- TaRu (P4/mmm): r2SCAN density 14.89 g/cm³, cohesive energy 7.48 eV/atom, DOS(EF) 0.92 per eV per atom; vs expt.: density = 14.83 g/cm³ (L1_0)